Calculated properties

r2SCAN + SOC run on Mg2TaN3 (No. 12), holes in the valence band finished: Seebeck coefficient at 600 K (doping 1e+18 per cm³) = 654 μV/K, Seebeck coefficient at 600 K (doping 1e+19 per cm³) = 458 μV/K, Seebeck coefficient at 600 K (doping 1e+20 per cm³) = 276 μV/K, Seebeck coefficient at 600 K (doping 1e+21 per cm³) = 133 μV/K